Calculated properties

1. ordered Hf0.5Zr0.5O2 (Pc), Hf-site Ta, polar orthorhombic phase, Hf and Zr in alternate (001) planes, charge -1, spin 1, about C1 symmetry, nucleus: Zr with 7 O at 2.05 to 2.33 Å, 3.36 Å from the atom with the most spin: HSE06 (remark: not checked against measurements) e²qQ/h (⁹¹Zr) 19.0 MHz, η_EFG 0.77